Computed values

We ran DFT (r2SCAN) on Ag5PtNi2 [Cmmm] and found that its average bond length from Ni to its 12 closest atoms is 2.789 angstrom.
When PdNiY2As2 [Pmc21] is calculated with DFT (PBEsol), the average bond length from Ni to its 12 closest atoms is 3.066 angstrom.